{"compound": "Mn2Sb6Se11", "space_group": "P-3m1, #164", "system": "transition: Néel", "method": "r2SCAN+rVV10 fit to orders", "Curie-Weiss temperature from energy mapping [K]": -2344}
{"compound": "lithium magnesium tungsten oxide (Li2Mg2W2O9)", "space_group": "P-3c1, #165", "method": "DFT (r2SCAN)", "formation energy [eV per atom]": -2.56}